| crystal | space group | theory | result |
|---|---|---|---|
| Sc2CoCuSn2 | Pmc21 | LDA | bulk modulus 116 GPa |
| In₂Ag(111) | Fm3̄m, no. 225 | r²SCAN | γ_surf 0.61 J/m2 |